Q: What does r2SCAN+D3(BJ) give for Mo<sub>2</sub>S<sub>2</sub>Se<sub>4</sub>W [No. 8] (under uniaxial strain of -1.2% in the [010] direction)?
A: The lattice constant a is 15.93 Å, the lattice constant b is 3.222 Å, the lattice constant c is 7.459 Å, the density is 7.142 g/cm³, the mean distance to the nearest neighbour is 2.462 Å and the shortest distance from Se to its first shell of neighbours is 2.510 Å.